ωB97M-V/C-PCM//B3LYP-D4 gives the aqueous oxidation of the Si-H bond of SiH2(CH3)-H (a cluster model of hydrogen-rich SiC or SiCO) by peracetic acid (3 further explicit waters, etchant at 1 mol/L, an alternative to the lowest path found, one-step oxidation) (remark: this method missed its lab check) a Gibbs energy barrier at 25 °C (largest rise from the reactants or any minimum reached first) of 156.6 kJ/mol.

RPBE ΔSCF on r2SCAN+rVV10 geometries gives a surface Mo atom (bonded to 10 Mo, and to 2 C and Co of the adsorbate; 0.2 Å above the adsorbate-free surface's top heavy atom) beside intact adsorbed dicobalt hexacarbonyl tert-butylacetylene on bare Mo(110) surface (coverage 0.65 per nm²) (remark: its lab check passed, but had no case like this; partly dissociated, with a bond stretched by over 18%) a core-level Mo 3d5/2 binding energy (from the Fermi level, calibrated to one measured line) of 227.94 eV and a core-level Mo 3d5/2 binding-energy shift (relative to the substrate's own line) of 0.04 eV.

harmonic transition-state theory on r2SCAN+rVV10//rev-vdW-DF2 predicts that the elementary step HfH(NH2)Cl* → HfH(NH2)* + Cl* at the Hf/N-terminated (100) surface of HfN (remark: the same calculation in rev-vdW-DF2 missed its lab check on barriers) has a log10 of the forward rate constant in s⁻¹ (200 °C) of 4.7, a log10 of the forward rate constant in s⁻¹ (300 °C) of 6.1, a log10 of the forward rate constant in s⁻¹ (400 °C) of 7.1 and a log10 of the backward rate constant in s⁻¹ (300 °C, per site at unit coverages) of 8.5.

r2SCAN with HSE06 band edges predicts that a manganese interstitial defect (Mn_i) in ordered Hf0.5Zr0.5O2 in P-1, #2 (an ordered alloy, in the growth that favours it most, with chemical potentials relative to the elements of 0 eV for Mn) (remark: a lower state may be missing; an unsure finite-size correction; not checked against measurements) has a formation energy with Fermi level at valence band top (charge +4) of -7.61 eV.